When phosphorus at the aluminum position in alpha-Al$_{2}$O$_{3}$ in No. 167 (charge +1, spin 1/2, about C3 symmetry, nucleus: Al with 6 O at 1.83 to 1.97 Å, 3.67 Å from the atom with the most spin, mean of 3 alike) is calculated with r2SCAN on HSE06 geometries (remark: this charge is never the stable one; the isotropic part lacks core polarization), the ²⁷Al isotropic hyperfine coupling constant is 5.70 MHz and the ²⁷Al dipolar hyperfine coupling b (A$_{∥}$ = a$_{iso}$ + 2b) is 0.90 MHz. We ran DFT-HSE06 on carbon at the aluminum position in wurtzite AlN (charge +2, spin 1/2, about Cs symmetry, nucleus: Al with 4 N at 1.88 to 1.90 Å, 3.37 Å from the atom with the most spin) (remark: the isotropic part lacks core polarization) and found that its ²⁷Al isotropic hyperfine coupling constant is 0.83 MHz and its ²⁷Al dipolar hyperfine coupling b (A$_{∥}$ = a$_{iso}$ + 2b) is 0.59 MHz.